Simulation summary

[r2SCAN+rVV10 shifted to the HSE06 gap] Fr2LiCmBr6 (Fm-3m, No. 225): onset of direct absorption at 10 per μm = 6.23 eV, direct absorption at 589 nm = 0.00 per μm, efficiency of an ideal solar cell 0.5 μm thick by direct absorption = 0.0 %
[r2SCAN shifted to the HSE06 gap] TcCd2Na3O6 (C2/m, No. 12): onset of direct absorption at 10 per μm = 1.73 eV, efficiency of an ideal solar cell 0.5 μm thick by direct absorption = 19.9 %